Simulation summary

crystal, symmetry, system, functional, remark, calculated E_gap [eV]
CsMnBiCl6, P312, "(11-20) surface, 3.4 Å film", HSE, -, 3.44
Cr4Ru8Be3Sn, Pm-3m, -, HSE, -, 0.00
BaOsF6, R-3m, "(11-20) surface plane, 3.8 Å film", r2SCAN+rVV10, -, 0.68
Zr2TaSi2, P4/mbm, "(100) surface, 6.8 Å film", HSE, -, 0.00
Ba4SeTe3, Cmmm, -, HSEsol, -, 2.28
Ti3Co2Cu3, P-62m, -, SCAN+rVV10, -, 0.00
Sr2MgAg, P4/mmm, -, HSE, -, 0.00
Ni2ZrGe2, P4/nmm, "(100) surface, 7.6 Å film", GGA-PBEsol, -, 0.00
ZrRh8Sb2, Immm, "(001) surface plane, 6.1 Å film", GGA-PBEsol, -, 0.00
FeTeO3F, P21/c, "(001) surface plane, 18.5 Å film", GGA-PBEsol, not the ground state, 0.00
Ba4HfRu3O12, R-3m, -, GGA-PBEsol, -, 0.00
Li2BaSiTe4, I-42m, "(100) surface plane, 15.0 Å film", HSE, -, 1.80